orthorhombic Ga3NP2 [Pmm2, orthorhombic] by r2SCAN → theoretical density 4.663 g/cm^3, mean nearest-neighbour distance 2.138 Å, a-axis length 3.636 Å, cell length b 10.97 Å, c-axis length 5.092 Å, avg. NN distance at the P site (4 neighbors) 2.325 Å
rhombohedral titanium(IV) nitride [R-3m, rhombohedral] by r2SCAN → theoretical density 4.780 g/cm^3, mean nearest-neighbour distance 1.992 Å, a-axis length 3.156 Å, c-axis length 24.11 Å, d_avg (Ti site to first-shell neighbours) 2.036 Å
LiCdCl3 [Pm-3m] by PBEsol → theoretical density 2.795 g/cm^3, mean nearest-neighbour distance 2.771 Å, a-axis length 5.118 Å, avg. NN distance at the Li site (12 neighbors) 3.619 Å
orthorhombic W2CrMo3 [Amm2, orthorhombic] by r2SCAN → theoretical density 12.98 g/cm^3, mean nearest-neighbour distance 2.679 Å, a-axis length 4.394 Å, cell length b 4.405 Å, c-axis length 9.350 Å, average distance from Cr to its 14 nearest neighbors 2.871 Å
monoclinic Na2Al2OSe3 [C2, monoclinic] by r2SCAN → theoretical density 3.326 g/cm^3, mean nearest-neighbour distance 2.183 Å, a-axis length 10.36 Å, cell length b 6.388 Å, c-axis length 6.086 Å, conventional unit cell angle β 119.0 deg
hexagonal PbHOBr [P63mc, hexagonal] by HSE06 → theoretical density 6.162 g/cm^3, mean nearest-neighbour distance 1.841 Å, a-axis length 4.228 Å, c-axis length 10.59 Å, avg. NN distance at the Pb site (3 neighbors) 2.522 Å; vs experiment: PbHOBr (rhombic (laurionite-type, bromolaurionite), Pnma): density = 6.721 g/cm³ (single crystal, 292 K, printed as specific gravity)
rhombohedral LaLu3O6 [R3, rhombohedral] by r2SCAN → theoretical density 8.775 g/cm^3, mean nearest-neighbour distance 2.200 Å, a-axis length 5.775 Å, c-axis length 14.94 Å, avg. NN distance at the Lu site (6 neighbors) 2.238 Å
Ir2Si [Fm-3m] by r2SCAN → theoretical density 15.52 g/cm^3, mean nearest-neighbour distance 2.429 Å, a-axis length 5.610 Å, avg. NN distance at the Ir site (10 neighbors) 2.655 Å; vs experiment: Ir2Si (Pnma): density = 17.066 g/cm³ (X-ray)
AgCu2Ti [I-4m2] by r2SCAN → theoretical density 8.303 g/cm^3, mean nearest-neighbour distance 2.686 Å, a-axis length 3.930 Å, c-axis length 7.325 Å, avg. NN distance at the Ti site (12 neighbors) 2.717 Å
trigonal Ca2Ni3 [P-3m1, trigonal] by r2SCAN → theoretical density 3.833 g/cm^3, mean nearest-neighbour distance 2.460 Å, a-axis length 3.992 Å, c-axis length 8.045 Å, d_avg (Ca site to first-shell neighbours) 2.646 Å
tetragonal Rb2ZnH4 [I4/mmm, tetragonal] by HSE06 → theoretical density 3.449 g/cm^3, mean nearest-neighbour distance 2.152 Å, a-axis length 4.090 Å, c-axis length 13.84 Å, d_avg (H site to first-shell neighbours) 1.959 Å
tetragonal Ca2RuN2 [I4/mmm, tetragonal] by r2SCAN → theoretical density 4.351 g/cm^3, mean nearest-neighbour distance 2.088 Å, a-axis length 3.615 Å, c-axis length 12.22 Å, avg. NN distance at the Ru site (2 neighbors) 1.828 Å
orthorhombic MgSn3O4 [Cmcm, orthorhombic] by PBEsol → theoretical density 5.504 g/cm^3, mean nearest-neighbour distance 2.044 Å, a-axis length 7.121 Å, cell length b 8.680 Å, c-axis length 8.677 Å, avg. NN distance at the Sn site (4 neighbors) 2.359 Å
hexagonal Zr3Cu4Ga2 [P-62m, hexagonal] by r2SCAN → theoretical density 7.713 g/cm^3, mean nearest-neighbour distance 2.544 Å, a-axis length 6.474 Å, c-axis length 3.958 Å, avg. NN distance at the Ga site (9 neighbors) 2.706 Å
monoclinic La3Y2LuSb3As3 [Cm, monoclinic] by r2SCAN → theoretical density 6.391 g/cm^3, mean nearest-neighbour distance 3.013 Å, a-axis length 7.551 Å, cell length b 13.08 Å, c-axis length 7.583 Å, conventional unit cell angle β 109.4 deg
PtAg2Cu [Cmmm] by r2SCAN → theoretical density 12.79 g/cm^3, mean nearest-neighbour distance 2.737 Å, a-axis length 5.474 Å, cell length b 7.952 Å, c-axis length 2.829 Å, avg. NN distance at the Ag site (12 neighbors) 2.793 Å
rhombohedral ordered GeS0.8Se0.2 [R-3m, rhombohedral] by r2SCAN → theoretical density 4.705 g/cm^3, mean nearest-neighbour distance 2.713 Å, a-axis length 3.848 Å, c-axis length 47.10 Å, avg. NN distance at the Ge site (6 neighbors) 2.720 Å
VRuFe4 [F-43m] by r2SCAN (remark: doubtful) → theoretical density 8.171 g/cm^3, mean nearest-neighbour distance 2.516 Å, a-axis length 6.732 Å, avg. NN distance at the V site (16 neighbors) 2.822 Å
rhombohedral Sc3C2 [R-3c, rhombohedral] by r2SCAN → theoretical density 3.462 g/cm^3, mean nearest-neighbour distance 2.282 Å, a-axis length 5.724 Å, c-axis length 16.12 Å, smallest separation between any scandium atom and another atom 2.282 Å
hexagonal TiCuZn [P63/mmc, hexagonal] by r2SCAN → theoretical density 7.047 g/cm^3, mean nearest-neighbour distance 2.523 Å, a-axis length 4.289 Å, c-axis length 5.231 Å, avg. NN distance at the Cu site (14 neighbors) 2.876 Å
SnHfS2Se2 [C2] by PBEsol → theoretical density 5.296 g/cm^3, mean nearest-neighbour distance 2.547 Å, a-axis length 7.313 Å, cell length b 7.313 Å, c-axis length 7.098 Å, conventional unit cell angle β 120.9 deg
tetragonal CaAg2GaGe [I4mm, tetragonal] by PBEsol → theoretical density 6.646 g/cm^3, mean nearest-neighbour distance 2.665 Å, a-axis length 4.341 Å, c-axis length 10.56 Å, avg. NN distance at the Ca site (16 neighbors) 3.359 Å
cubic thallium hexafluorosilicate [Fm-3m, cubic] by HSE06 → theoretical density 5.699 g/cm^3, mean nearest-neighbour distance 2.008 Å, a-axis length 8.626 Å, avg. NN distance at the Tl site (12 neighbors) 3.084 Å; vs experiment: density = 5.72 g/cm³, a = 8.6 Å (J1_1 (K2PtCl6 type), diffraction)
monoclinic ordered YAl0.5Ga0.5N2 [C2/m, monoclinic] by r2SCAN → theoretical density 5.871 g/cm^3, mean nearest-neighbour distance 2.213 Å, a-axis length 10.43 Å, cell length b 3.243 Å, c-axis length 5.618 Å, conventional unit cell angle β 100.4 deg